Compound	Space group	Theory	Bulk elastic modulus [GPa]
GeNb18S36Sc5	P312	r2SCAN+rVV10	91
BiLi3O4	P2/c	r2SCAN+rVV10	88
CsPt5SnTe2	Pmma	r2SCAN	50
HfN2Ra	P4/nmm	r2SCAN	103
Mo2O36Sc17TaTc	P1	r2SCAN	180
La3Ni	Pnma	r2SCAN	24
HfO4Pb	P2/c	r2SCAN	162
As2CsOTi2	Pmmn	r2SCAN	26
LaS6Sb3	P21/m	r2SCAN+D4	31
BrPSn	P41	r2SCAN+rVV10	21
GaIr	C2/m	r2SCAN	238
CuAlTe2	P21/c	r2SCAN+rVV10	55
Ba3NbO13Sc4Sr2	P4/mmm	PBEsol	131
F2HNZn2	Cc	r2SCAN	16
Be2Ni5Ta	Cmmm	r2SCAN	206
GeLi3	Fm-3m	r2SCAN	35
Bi18CIn5Zr30	R-3m	r2SCAN	100
Ca10FeMo9O40	I-4	r2SCAN+U	85
Na2P4Ru4Y	I4/mmm	r2SCAN	96
BCo	Pnma	r2SCAN	327
BaAc4NiS4	Cmcm	PBEsol	63
GaMg2O6Sb	R3	r2SCAN+rVV10	174
KO12Si4Ti2	C2/m	r2SCAN	75
BaCu3	R3m	r2SCAN	30